DFT results

Within DFT-r2SCAN, PdTi$_2$HfN [P4/mmm, #123] is found to have an absolute value of the nuclear quadrupole coupling constant of titanium of 52.1 MHz, a frequency of the uppermost Ti NQR line of 11.2 MHz, a V$_{zz}$ at the N nucleus of 0.31 ×10²¹ V/m², an asymmetry parameter η of the N EFG tensor of 0.00, an absolute value of the nuclear quadrupole coupling constant of nitrogen of 0.152 MHz and a frequency of the uppermost N NQR line of 0.114 MHz. Ba3Sc2O5I2 [I4/mmm] was studied in r²SCAN+rVV10, where its absolute value of the nuclear quadrupole coupling constant of iodine equals 184 MHz and its frequency of the uppermost I NQR line equals 55.1 MHz.